Computed values

formula, case, functional, remark, distance from Te to Ge (the 4 nearest Ge) [Å], stretching force constant between Te and Ge (the 4 nearest Ge) [eV/Å²]
Ge, "Te at a substitutional site, q = +2", DFT-HSE06, "from a small supercell, whose images affect the defect strongly", 2.70, 4.0